DFT results

[GGA-PBEsol] rhombohedral Li1 O3 Ru1 (space group R-3c), (11-20)-oriented surface, 5.1 Å thick film: work function = 5.41 eV
[HSE] orthorhombic B1 Pt1 V1 (space group Cmcm), (100)-oriented surface, 9.3 Å thick film: work function = 4.73 eV
[HSEsol] monoclinic Au3 O4 (space group P2_1/c), (010)-oriented surface, 13.6 Å thick film: work function = 7.00 eV
[r²SCAN] Ta2NbW3 (space group Cmmm), (010) surface, 6.8 Å film: work function = 4.79 eV
[r²SCAN] tetragonal Hf1 Rh5 Y4 (space group P4/mmm), (110)-oriented surface, 9.4 Å thick film: work function = 3.64 eV
[GGA-PBEsol] orthorhombic Co1 Fe3 Mn1 (space group Cmmm), (010)-oriented surface, 9.9 Å thick film: work function = 4.96 eV
[r2SCAN+D3(BJ)] ScRhPtSn (space group I-4m2), (100) surface, 6.3 Å film: work function = 4.01 eV
[r²SCAN] tetragonal Se4 Ta1 (space group P4/mcc), (110)-oriented surface, 16.7 Å thick film: work function = 4.06 eV